{"formula": "orthorhombic LaPd₂In₄", "sg": "#62", "xc": "r2SCAN meta-GGA", "V/N [A^3/atom]": 22.2}
{"formula": "cubic PtAu₇", "sg": "#225", "xc": "r2SCAN meta-GGA", "V/N [A^3/atom]": 17.2}
{"formula": "tetragonal TiV₂Fe₃", "sg": "#123", "xc": "r2SCAN meta-GGA", "V/N [A^3/atom]": 13.0}
{"formula": "ZrTaC", "sg": "C2/m", "xc": "r2SCAN meta-GGA", "V/N [A^3/atom]": 15.4}
{"formula": "orthorhombic LaIrSi₂", "sg": "#63", "xc": "r2SCAN meta-GGA", "V/N [A^3/atom]": 19.5}
{"formula": "orthorhombic CsRb₂InAs₂", "sg": "#72", "xc": "r2SCAN+rVV10", "V/N [A^3/atom]": 37.7}
{"formula": "cubic Ti₆Rh₇Ga₁₆", "sg": "#225", "xc": "r2SCAN meta-GGA", "V/N [A^3/atom]": 15.2}
{"formula": "orthorhombic HoNiSn₂", "sg": "#62", "xc": "r2SCAN meta-GGA", "V/N [A^3/atom]": 21.3}